Task: estimate the r2SCAN+U+rVV10 result for Mo2O2BrCl5 in Cm.
Answer: calculated band gap 1.24 eV

Task: estimate the r2SCAN+rVV10 result for SnGeSiS₆ in P6₃22.
Answer: magnetic moment per atom 0.00 Bohr magnetons per atom